Calculated properties

Within r2SCAN-D4//PBE0-D3(BJ), the gas-phase reaction MoO2(acac)2 → MoO2(CH3C(O)CHC(CH2)O) + Hacac (Hacac: acetylacetone (enol), acac: acetylacetonate) (remark: not checked against measurements) is found to have an enthalpy change for the reaction at 298 K of 196.3 kJ/mol.